[HSE06] As4In2MgSn (space group I-42m), +1% equibiaxial strain in (001): theoretical band-gap energy = 0.7 eV
[B1WC] CdHg3S8Zn4 (space group P3m1): theoretical band-gap energy = 1.2 eV
[LDA] Mo2P3 (space group P-6m2), +2.25% equibiaxial strain in (0001), other strain components zero: theoretical band-gap energy = 0.0 eV
[r²SCAN+D3(BJ)] chalcopyrite CdGeP2 (space group I-42d), -3% biaxial strain in the (110) plane, other dimensions held: theoretical band-gap energy = 1.3 eV; vs lab value: unstrained CdGeP2 (chalcopyrite, I-42d): band gap = 1.72 eV (298 K, direct)
[PBEsol+DMFT] Se2VZn (space group P-4m2): theoretical band-gap energy = 0.0 eV
[HSE06] AlGaN4Sc2 (space group P4/mmm), at a pressure of 1.5 GPa: theoretical band-gap energy = 1.6 eV
[LDA] Pt2CuAl (space group P4/mmm): theoretical band-gap energy = 0.0 eV
[GW (G₀W₀@HSE06)] IrO4Ta (space group I41md): theoretical band-gap energy = 2.7 eV